First-principles data

At the DFT-PBEsol level, a (10-10)-oriented surface of MgRuAs (magnesium ruthenium arsenide) in P-62m (t_film = 17.3 Å) shows a density of states within about 0.2 eV of the Fermi level of 0.545 states/eV per atom. At the DFT-HSE06 level, a (100)-oriented surface of Ta-Pd compound Ta8Pd in I4/mmm (t_film = 9.6 Å) shows a calculated band gap of 0.0 eV. At the DFT-HSE06 level, HfTeH2 in R3m shows a lattice constant a of 3.577 Å, a lattice constant c of 14.87 Å, a density of 9.319 g/cm³, a mean distance to the nearest neighbour of 2.244 Å and a shortest distance between two atoms of 2.078 Å. According to rVV10, a nanosheet of VPt2SSe5 in Cm (number of layers: 1) has a cleavage energy of 0.5 J/m². According to BEEF-vdW, the Ba-Rh-Zn compound BaRh3Zn2 in P6/mmm has a density of states within about 0.4 eV of the Fermi level of 1.188 states/eV per atom. According to DFT-r2SCAN, a (11-20)-oriented surface of Ag-Al compound Ag4Al3 in R-3m (t_film = 7.2 Å) has a density of states within about 0.2 eV of the Fermi level of 0.310 states/eV per atom. At the optB88-vdW level, a nanosheet of Hf2SnS6 (hafnium tin sulfide) in P-31m (number of layers: 1) shows an electron effective mass of 0.38 electron masses. According to DFT-r2SCAN, Li substituting for Au (LiAu) in L12 AuCu3 (1 out of 8) has a lattice constant a of 3.723 Å, a mean distance from the doped site to its 12 nearest neighbours of 2.589 Å and a change in volume per atom of -1.125 %. According to DFT-HSE06, Nb substituting for Sc (NbSc) in Sc-Zr-Rh compound ScZrRh2 in P4/mmm (1 out of 8) has a substitution energy of 1.5 eV. According to DFT-r2SCAN, Y4N2Te3 in C2/m has a lattice constant a of 14.02 Å, a lattice constant b of 4.099 Å, a lattice constant c of 10.65 Å, a density of 5.370 g/cm³, a mean distance to the nearest neighbour of 2.461 Å and a β of the conventional cell of 129.3 °. At the PBEsol+DMFT level, In substituting for Nb (InNb) in Nb-Rh compound NbRh in P4/mmm (25% In-doped) shows a largest lasting moment of a d shell in the paramagnet of 0.127 μB and a largest instantaneous moment of a d shell of 1.731 μB. Measurements on CuGaSe2 (I-42d) find a Debye temperature of 275 K (chalcopyrite). According to PET-MAD-S 1.6+D3(BJ) (machine-learned potential), chalcopyrite CuGaSe2 has an elastic constant C44 of 38.62 GPa, a Poisson's ratio (Hill average) of 0.318, a longitudinal speed of sound in a polycrystal of 4.303 km/s, a transverse speed of sound in a polycrystal of 2.224 km/s and an elastic Debye temperature of 266.6 K.